Calculated properties

crystal & case & functional & remark & result \\
\hline
pristine Cu(111) & Nb atom (bonded to 5 F, and to Cu of the surface) of intact adsorbed NbF5, θ = 1.14 nm⁻² & RPBE ΔSCF on r2SCAN+rVV10 geometries & its lab check passed, but had no case like this; its calibration, in a metal, may not carry over; less sure for a transition metal in a compound & Nb 3d5/2 binding energy (referenced to the Fermi level, calibrated to one measured line) 206.86 eV \\
hydroxylated α-Al2O3(0001) slab carrying 15.3 bridging OH groups per square nanometer of surface & Nb atom (bonded to 5 Cl, and to O of the surface) of intact adsorbed NbCl5, θ = 0.73 nm⁻² & HSE06 ΔSCF on r2SCAN+rVV10 geometries & its lab check passed, but had no case like this; its calibration, in a metal, may not carry over; a bond of the surface opens; less sure, as electrons probably drifted into a level that the hole pulls down; less sure for a transition metal in a compound & binding energy E_b of the niobium 3d5/2 level with respect to the vacuum level of the surface without adsorbates (calibrated to one measured line) 212.27 eV \\